Simulation summary

According to r2SCAN, Mg2HfTiN4 (P2/m) has a theoretical largest energy gap near the Fermi level of 0.940 eV and a theoretical energy gap between occupied and unoccupied states of 0.940 eV.